{"formula": "K2TaCl6", "sg": "Fm-3m", "xc": "r²SCAN+rVV10", "modulus of the tantalum nuclear quadrupole coupling e²Qq/h [MHz]": 2014, "highest-frequency Ta NQR line [MHz]": 432, "EFG Vzz (Cl) [×10²¹ V/m²]": 6.64, "asymmetry parameter η of the Cl EFG tensor": 0.41, "modulus of the chlorine nuclear quadrupole coupling e²Qq/h [MHz]": 13.1, "highest-frequency Cl NQR line [MHz]": 6.74}
{"formula": "CaMnN3", "sg": "Cmcm", "xc": "DFT (r2SCAN)", "d(log moment)/d(log volume)": 2.02, "modulus of hydrostatic compression [GPa]": 96.5}
{"formula": "La2Ru3Si5", "sg": "Ibam", "xc": "DFT (r2SCAN)", "CIELAB lightness": 73, "CIE a*": 0.00, "CIELAB yellow-blue coordinate b*": 4, "colour coordinate C* (CIELAB)": 4}
{"formula": "Sr3PbF8", "sg": "I4/mmm", "xc": "r²SCAN shifted to the HSE06 gap", "refractive index extrapolated to infinite wavelength": 1.56, "ε∞": 2.44, "refractive index at 589 nm": 1.57, "long-wavelength birefringence": 0.000, "birefringence Δn at 589 nm": 0.000, "Abbe number": 59}
{"formula": "K3Ba2UTe6", "sg": "C2/m", "xc": "r²SCAN+rVV10 shifted to the HSE06 gap", "theoretical absorption onset energy minus bandgap [eV]": 0.07, "direct absorption onset at α = 10 μm⁻¹ [eV]": 1.76, "α at 589 nm (direct transitions only) [per μm]": 11, "ideal solar conversion efficiency of a 0.5 micron thick PV cell without phonon-assisted absorption [%]": 31.1}
{"formula": "PdMg2Ca8", "sg": "C2/m", "xc": "DFT (r2SCAN)", "remark": "metallic, and in good metals electrons carry most of the heat", "Pugh's ratio B/G": 2.31, "speed of sound (longitudinal) [km s⁻¹]": 4.19, "transverse sound velocity [km s⁻¹]": 2.19, "mean sound speed [km s⁻¹]": 2.45, "ΘD [K]": 224, "minimum lattice contribution to the thermal conductivity [W/m·K]": 0.45}
{"formula": "L12 Al3Yb", "xc": "DFT (r2SCAN)", "mean atoms-in-molecules (AIM) basin volume for Yb [Å³]": 15.5, "mean atoms-in-molecules (AIM) basin volume for Al [Å³]": 19.5}
{"formula": "chalcopyrite AlGaN2", "xc": "DFT (r2SCAN)", "electron DOS effective mass [m0]": 0.26, "conduction-band effective DOS at 300 K [cm⁻³]": 3.3e+18, "E_CB2 − E_CB1 [eV]": 0.40, "mh [m0]": 1.2, "density-of-states mass md* for holes [m0]": 2.7, "valence band effective density of states Nv at 300 K [cm⁻³]": 1.1e+20}
{"formula": "V3O2F6", "sg": "P-1", "xc": "r²SCAN+U", "theoretical band gap [eV]": 0.83}
{"formula": "Nb2Li16ON8", "sg": "R-3", "xc": "DFT (r2SCAN)", "∂Eg/∂p [meV/GPa]": 6.4, "theoretical hydrostatic deformation potential of the gap (dE_g/dlnV) [eV]": -0.56, "theoretical hydrostatic deformation potential of the lowest direct gap (dE/d ln V) [eV]": -0.80, "modulus of hydrostatic compression [GPa]": 86.6}
{"formula": "Ir4Ca3Si4", "sg": "I-43m", "xc": "DFT (r2SCAN)", "mean atoms-in-molecules (AIM) basin volume for Ca [Å³]": 13.6, "mean atoms-in-molecules (AIM) basin volume for Ir [Å³]": 27.1, "mean atoms-in-molecules (AIM) basin volume for Si [Å³]": 13.8}
{"formula": "Cs3Ho2Br9", "sg": "R-3c", "xc": "r²SCAN+rVV10", "Pugh's ratio B/G": 2.02, "speed of sound (longitudinal) [km s⁻¹]": 2.38, "transverse sound velocity [km s⁻¹]": 1.30, "mean sound speed [km s⁻¹]": 1.45, "ΘD [K]": 131, "minimum lattice contribution to the thermal conductivity [W/m·K]": 0.26}
{"formula": "In3Au2Sr2", "sg": "C2/m", "xc": "DFT (r2SCAN)", "average Bader charge of Sr [e]": 1.36, "average Bader charge of Au [e]": -1.26, "average Bader charge of In [e]": -0.07}
{"formula": "C24H36N2O4S2", "sg": "P-1", "xc": "r²SCAN+rVV10", "mean atoms-in-molecules (AIM) basin volume for C [Å³]": 9.7, "mean atoms-in-molecules (AIM) basin volume for H [Å³]": 6.7, "mean atoms-in-molecules (AIM) basin volume for O [Å³]": 17.7, "mean atoms-in-molecules (AIM) basin volume for N [Å³]": 10.8, "mean atoms-in-molecules (AIM) basin volume for S [Å³]": 5.5}
{"formula": "Rh3CoTi4", "sg": "P4/mmm", "xc": "DFT (r2SCAN)", "Ti 3d partial density of states at the Fermi level per eV per Ti atom": 1.21, "Co 3d partial density of states at the Fermi level per eV per Co atom": 0.24, "Rh 4d partial density of states at the Fermi level per eV per Rh atom": 0.46}
{"formula": "AgMnAsS3", "sg": "P4322", "xc": "DFT (r2SCAN)", "convex hull distance ΔE_hull [meV per atom]": 21, "cohesive energy [eV/atom]": 3.44, "density [g/cc]": 4.66}
{"formula": "Rb3ScO3", "sg": "C2/m", "xc": "DFT (r2SCAN)", "V/N [Å³/atom]": 21.8}
{"formula": "Pd6Ga2B", "sg": "Fm-3m", "xc": "DFT (r2SCAN)", "EFG Vzz (Pd) [×10²¹ V/m²]": -3.84, "asymmetry parameter η of the Pd EFG tensor": 0.00, "modulus of the palladium nuclear quadrupole coupling e²Qq/h [MHz]": 61.3, "highest-frequency Pd NQR line [MHz]": 18.4, "EFG Vzz (Ga) [×10²¹ V/m²]": 0.00, "EFG Vzz (B) [×10²¹ V/m²]": 0.00}
{"formula": "LaCa4S5", "sg": "I4/mmm", "xc": "DFT (r2SCAN)", "interband ε2 at 3 eV": 0.47, "interband ε2 at 5 eV": 4.3}
{"formula": "Al3Cu2NiTi2Sc", "sg": "Amm2", "xc": "DFT (r2SCAN)", "mean atoms-in-molecules (AIM) basin volume for Sc [Å³]": 10.9, "mean atoms-in-molecules (AIM) basin volume for Ti [Å³]": 11.5, "mean atoms-in-molecules (AIM) basin volume for Ni [Å³]": 25.4, "mean atoms-in-molecules (AIM) basin volume for Cu [Å³]": 23.1, "mean atoms-in-molecules (AIM) basin volume for Al [Å³]": 9.9}
{"formula": "Nb3Fe8Rh", "sg": "P3m1", "xc": "DFT (r2SCAN)", "ρλ product along the least favorable axis [×10⁻¹⁶ Ω m²]": 23.8, "spin polarization of the current [%]": 6}
{"formula": "Mn3NbP6O24", "sg": "R3", "xc": "r²SCAN+U", "ρλ product along the least favorable axis [×10⁻¹⁶ Ω m²]": 228, "spin polarization of the current [%]": 99}
{"formula": "In2ZnCl8", "sg": "C2/m", "xc": "r²SCAN + spin-orbit coupling", "band gap Eg including spin-orbit coupling (r2SCAN) [eV]": 3.43}
{"formula": "C8H5CuN2O2", "sg": "P2_1/c", "xc": "r²SCAN+rVV10", "single-crystal elastic constant C11 [GPa]": 23.5, "single-crystal elastic constant C12 [GPa]": 13.9, "single-crystal elastic constant C13 [GPa]": 9.9, "single-crystal elastic constant C22 [GPa]": 47.8, "single-crystal elastic constant C23 [GPa]": 20.3, "single-crystal elastic constant C33 [GPa]": 44.3}